Computed values

Compound & Symmetry & System & Method & Remark & Work function φ [eV] \\
\hline
InGa$_4$As$_2$Sb$_3$ & I$\bar{4}$m2, #119 & (100) surface plane, 6.4 Å film & r2SCAN+rVV10 & doubtful & 4.67 \\
GaAlB2P4 & Cm & (010) surface, 5.2 Å film & DFT (PBEsol) & - & 5.45 \\
SrPdNiGa$_5$ & Imm2, #44 & (010) surface plane, 17.8 Å film & DFT (r2SCAN) & - & 3.96 \\
TaNi$_2$Al$_3$ & P4/mmm, #123 & (110) surface plane, 6.1 Å film & hybrid DFT (HSE06) & - & 4.61 \\
InCu$_2$Nd & Fm$\bar{3}$m, No. 225 & (110) facet, 4.7-Å-thick slab & TM & - & 2.87 \\
MgZrSb & - & (001) film, about 7 Å thick (on the ordered crystal's own axes) & hybrid DFT (HSE06) & doubtful & 3.45 \\
Ti$_2$Pd$_2$Ag & P4/mbm, #127 & (100) surface plane, 3.7 Å film & r2SCAN+D3(BJ)-ATM & - & 4.06 \\
Pt$_5$NiGeSi$_2$ & Amm2, #38 & (010) surface plane, 11.5 Å film & DFT (r2SCAN) & - & 5.15 \\
Ca$_3$Mg$_4$La & P4/mmm, #123 & (110) surface plane, 13.8 Å film & MS0 & - & 3.04 \\
YCoSi & P4/nmm & (100) surface, 7.8 Å film & hybrid DFT (HSE06) & - & 3.35 \\
Ta$_4$Nb$_2$C$_5$ & C2/m, #12 & (110) surface plane, 13.5 Å film & BEEF-vdW & - & 3.89 \\
Hf5S8Se2 & - & neutral Se vacancy in a sheet, 30-atom cell & DFT (LDA) & - & 5.09 \\
LaO (lanthanum monoxide) & - & (110) thin film, about 10 Å thick, with Er for the outermost La & DFT (r2SCAN) & - & 2.73 \\
Mg4AgIn5 & - & (110) film, about 9 Å thick, with Sn for the outermost In & hybrid DFT (HSE06) & - & 3.97 \\
TaSnSe2 & P63/mmc & (11-20) surface, 5.1 Å film & DFT (r2SCAN) & - & 4.70 \\
perovskite ScVO$_3$ & - & (001) surface plane, 7.5 Å film & DFT (PBEsol) & - & 3.78 \\
YRu$_2$Ge$_2$ & I4/mmm, #139 & (100) surface plane, 4.2 Å film & hybrid DFT (HSE06) & - & 4.47 \\
Mn$_3$Ni & P6$_3$/mmc, #194 & (10$\bar{1}$0) surface plane, 12.8 Å film & DFT (LDA) & - & 4.77 \\
TiFe$_2$Co$_5$ & I4/mmm, #139 & (100) surface plane, 9.6 Å film & optPBE-vdW & doubtful & 4.78 \\
monoclinic trinickel tetraselenide & - & (001) surface plane, 15.8 Å film & DFT (r2SCAN) & - & 5.40 \\
TaNi$_4$Ga & C2/m, #12 & (100) surface plane, 8.5 Å film & DFT (PBEsol) & - & 4.79 \\
Y$_2$InSn$_2$ & P4/mbm, #127 & (100) surface plane, 7.7 Å film & hybrid DFT (HSE06) & - & 3.48 \\
Mg$_2$LaPd$_2$ & I4/mmm, #139 & (100) surface plane, 4.1 Å film & r2SCAN+SOC & - & 3.40 \\
fluorite protactinium(IV) oxide & - & (110) surface plane, 7.6 Å film & r2SCAN-L & - & 2.21 \\